C14 TiCr2 (P63/mmc, No. 194); MS1; density of states within about 0.4 eV of the Fermi level: 0.712 states/eV per atom
Au4Sn2BiSb (Cccm, No. 66); DFT-LDA; density of states within about 0.4 eV of the Fermi level: 0.456 states/eV per atom
Mn6Fe3Co2Ni (Cm, No. 8); HSEsol; density of states within about 0.4 eV of the Fermi level: 0.824 states/eV per atom
vanadium dioxide (I41/a, No. 88), on the lattice of NbO2; GGA-PBEsol; density of states within about 0.4 eV of the Fermi level: 0.572 states/eV per atom; spin polarisation near the Fermi level: 96.44 %; highest zone-centre vibration of the computed cell: 666.8 cm⁻¹